With HSE06, we obtain for the (100) CaNiCN surface [P4/nmm, no. 129] (film thickness 5.1 Å) a work function φ of 2.89 eV.

Calculations on the point defect Li_i× in Lu6RuO12 [R-3, no. 148] (38-atom host supercell) with PBEsol+DMFT yield a largest paramagnetic-state d-shell local moment at long times of 2.313 μB and a largest instantaneous d-electron local moment of 2.648 μB.

With r2SCAN, we obtain for the (100) SrMg2InGe surface [I4mm, no. 107] (film thickness 9.1 Å) a calculated band-gap energy of 0.00 eV.

With PBEsol, we obtain for Sc2AgCd [Pmma, no. 51] a DOS near EF (about ±0.4 eV) of 1.006 states/eV per atom.

Calculations on Rh3S8 [R-3] with PBEsol yield a DOS near EF (about ±0.4 eV) of 0.359 states/eV per atom.

With HSE06, we obtain for NbV3O10 [P1, no. 1] a calculated band-gap energy of 3.06 eV.

With HSE06, we obtain for the (010) face of dicopper tin trisulfide (Cu2SnS3) [Fdd2, no. 43] (film thickness 5.7 Å) (remark: doubtful: it includes the strain energy of another functional's geometry) a surface energy of 0.45 J/m^2.

Calculations on the (100) Ni4ZnAl surface [C2/m, no. 12] (film thickness 7.6 Å) with PBEsol+DMFT yield a calculated band-gap energy of 0.00 eV.

Calculations on RbNaTlBi [R3m, no. 160] with SCAN yield a calculated band-gap energy of 0.46 eV.

Calculations on the (110) Mg8Pt2Ni surface [C2/m, no. 12] (film thickness 12.8 Å) with r2SCAN yield a DOS near EF (about ±0.2 eV) of 0.365 states/eV per atom.

With HSE06+D3(BJ), we obtain for a 2D sheet of Hf3Zr2S6Te4 [Cm, no. 8] (number of layers: 2) a calculated band-gap energy of 0.00 eV.

Calculations on the (001) surface of Rb2Te5 [C2/m] (15.3 Å film) with HSE06 yield an ionization potential of 3.61 eV.

Calculations on the point defect V_Ca× in Ca6Mg2N [Fm-3m, no. 225] (36-atom host supercell) with rev-vdW-DF2 yield a DOS near EF (about ±0.4 eV) of 0.842 states/eV per atom.

Calculations on Ag6InGa8 [R-3, no. 148] with r2SCAN yield an a-axis length of 7.698 angstrom and a length of lattice vector c of 16.05 angstrom.

With r2SCAN, we obtain for Sr2Pd4P3Sb [P-4m2, no. 115] an a-axis length of 4.345 angstrom and a length of lattice vector c of 10.27 angstrom.

Calculations on the (101) In2AlTe4 surface [I-42m, no. 121] (film thickness 11.3 Å) with r2SCAN yield a surface energy of 0.24 J/m^2.